DFT results

MgY4ScOs2 intermetallic in No. 166, under 4.5 GPa pressure | DFT (PBE) | average DOS within approximately ±0.2 eV of the Fermi level 0.800 states/eV per atom
chromium tungsten boride CrWB2 in No. 38 | DFT (LDA) | average DOS within approximately ±0.2 eV of the Fermi level 0.561 states/eV per atom | mean carrier speed at the Fermi energy 4.252 10⁵ m/s
CeAuSn intermetallic in No. 186 | PBE+D3 | average DOS within approximately ±0.2 eV of the Fermi level 2.390 states/eV per atom | near-E_F spin polarization 92.76 % | largest single-site spin moment (m_max) 0.776 μ_B
gallium in No. 64, +3.6% biaxial strain parallel to (100), zero out-of-plane strain | PBE+rVV10L | average DOS within approximately ±0.2 eV of the Fermi level 0.237 states/eV per atom | E_strain 15.88 meV per atom | average in-plane normal stress (+ tensile, − compressive) 3.525 GPa